RuTi (Pm-3m), Nb in solid solution, rich limits from the elemental reference phases or the onset of spontaneous vacancy formation, neglecting secondary compound phases by DFT (r2SCAN) (remark: this method missed its lab check) -> activation energy for Ti-vacancy-mediated diffusion at equilibrium under Ru-rich conditions, referenced to the most stable site 4.99 eV, activation energy for Ti-vacancy-mediated diffusion at equilibrium under Ti-rich conditions, referenced to the most stable site 7.48 eV